Simulation summary

- Ba2ZrTiO6 (barium zirconium titanium oxide) in Fm-3m: GGA-PBEsol volume 13.5 Å³ per atom
- VMoN2 (vanadium molybdenum nitride) in P-6m2: GGA-PBE density of states within about 0.2 eV of the Fermi level 0.393 states/eV per atom, mean Fermi velocity 3.744 10⁵ m/s
- MnCo2Ge (manganese cobalt germanide) in Fm-3m: r²SCAN net moment 1.26 μB per atom [observed: saturation moment per atom = 1.27 μB (low temperature compared to Tc, SQUID magnetometry)]
- FePd in P63/mmc, -2% biaxial strain in the (0001) plane: GGA-PBEsol volume 12.9 Å³ per atom
- InOBr in Pmmn, +3% uniaxial strain along [010]: PBE+D3(BJ) static permittivity 8.3
- Mg2ZnO3 (magnesium zinc oxide) in P-3m1, +0.8% [0001] uniaxial strain: GGA-PBEsol static permittivity 14.9
- MnFeAlSb in P21, +1.5% uniaxial strain along [001]: GGA-PBE density of states within about 0.2 eV of the Fermi level 0.782 states/eV per atom, spin polarisation near the Fermi level -51.93 %, largest spin moment on one atom 2.436 μB, energy relative to the unstrained cell 1.465 meV/atom, uniaxial stress, positive in tension 2.166 GPa
- orthorhombic La2TiO5, -3% [100] uniaxial strain: r²SCAN0 computed smallest direct gap 6.240 eV